DFT results

According to the study of adsorption in HSE06+D4 (starting from r²SCAN's structures), the (10-10) surface of ScTaN2 [P63/mmc] has a ΔE_H* (HSE06+D4) of -1.18 eV, a ΔE_Cl* (HSE06+D4) of -3.14 eV and an E_ads(H) − E_ads(Cl) (HSE06+D4) of 1.96 eV. According to r2SCAN meta-GGA, the (121) surface of CdIn2GeAs4 [I-4] has a surface energy γ of 0.60 J/m^2.